{"formula": "Ti₂Pd₂Sn (101̄1) surface", "sg": "R3̄m", "case": "film thickness 3.7 Å", "xc": "r²SCAN+SOC", "magnetic moment [μB per atom]": 0.39}
{"formula": "FePd₂Ni₆ (100) surface", "sg": "C2/m", "case": "film thickness 10.2 Å", "xc": "HISS", "remark": "doubtful: the run may have ended in a false, metastable or unconverged electronic or spin state", "magnetic moment [μB per atom]": 1.01}
{"formula": "MoCo5", "sg": "P-62m", "case": "(10-10) surface, 7.5 Å film", "xc": "r²SCAN+SOC", "magnetic moment [μB per atom]": 1.30}
{"formula": "CoCu₈ (100) surface", "sg": "I4/mmm", "case": "film thickness 11.3 Å", "xc": "r2SCAN", "magnetic moment [μB per atom]": 0.20}
{"formula": "Fe3PtNi2", "sg": "Pmma", "xc": "r2SCAN", "magnetic moment [μB per atom]": 1.74}
{"formula": "PtNi₃ (112̄0) surface", "sg": "R3̄m", "case": "film thickness 7.8 Å", "xc": "LDA", "magnetic moment [μB per atom]": 0.60}
{"formula": "UCu₂As₂", "sg": "P3̄m1", "xc": "PBEsol", "magnetic moment [μB per atom]": 0.40}
{"formula": "cotunnite-type MnF2", "sg": "Pnma", "xc": "vdW-DF2", "remark": "not the ground state", "magnetic moment [μB per atom]": 1.67}
{"formula": "Cs2RbFeF6", "sg": "Fm-3m", "case": "(110) surface, 9.7 Å film", "xc": "r2SCAN", "magnetic moment [μB per atom]": 0.50}
{"formula": "CoRhF₆ (112̄0) surface", "sg": "R3̄", "case": "film thickness 9.9 Å", "xc": "r²SCAN+rVV10", "magnetic moment [μB per atom]": 0.50}
{"formula": "Co₃AuSn₂ (101̄0) surface", "sg": "P3̄m1", "case": "film thickness 3.7 Å", "xc": "r2SCAN", "magnetic moment [μB per atom]": 0.98}
{"formula": "CrAu8", "sg": "I4/mmm", "case": "(110) surface, 12.2 Å film", "xc": "r²SCAN+rVV10", "magnetic moment [μB per atom]": 0.49}
{"formula": "MnCo₄Ni₂", "sg": "Cm", "xc": "LDA", "magnetic moment [μB per atom]": 0.66}
{"formula": "TiBr₂I", "sg": "Ama2", "xc": "LDA", "magnetic moment [μB per atom]": 0.00}
{"formula": "Ru₂Co₃Ni₂ (010) surface", "sg": "Cm", "case": "film thickness 7.1 Å", "xc": "PBEsol", "magnetic moment [μB per atom]": 0.75}
{"formula": "CeIrGe₃", "sg": "I4mm", "xc": "PBEsol+SOC", "magnetic moment [μB per atom]": 0.08}
{"formula": "TiFe₂In (110) surface", "sg": "P4/mmm", "case": "film thickness 4.2 Å", "xc": "PBEsol", "remark": "doubtful", "magnetic moment [μB per atom]": 0.66}
{"formula": "Rh₄Ni", "sg": "R3̄m", "xc": "WC", "magnetic moment [μB per atom]": 0.16}
{"formula": "PuMn₂Si₂ (100) surface", "sg": "I4/mmm", "case": "film thickness 5.7 Å", "xc": "PBEsol", "remark": "doubtful", "magnetic moment [μB per atom]": 1.23}
{"formula": "ScTiCo₂ (110) surface", "sg": "P4/mmm", "case": "film thickness 4.2 Å", "xc": "PBEsol", "magnetic moment [μB per atom]": 0.00}
{"formula": "Fe₇Ni₂", "case": "(0001)-oriented film, ~7 Å thick ({111} of the parent cubic lattice), outermost Fe replaced by Co", "xc": "PBEsol", "magnetic moment [μB per atom]": 2.04}
{"formula": "Hf3VS4Se4", "sg": "Pm", "case": "sheet, 1 layer", "xc": "HSE06+D3(BJ)", "magnetic moment [μB per atom]": 0.08}
{"formula": "Pt₂Ni (100) surface", "sg": "I4/mmm", "case": "film thickness 6.8 Å", "xc": "PBEsol", "magnetic moment [μB per atom]": 0.46}
{"formula": "Fe₂Ni₃Cu (101) surface", "sg": "P4/mmm", "case": "film thickness 12.1 Å", "xc": "HSE06", "magnetic moment [μB per atom]": 1.43}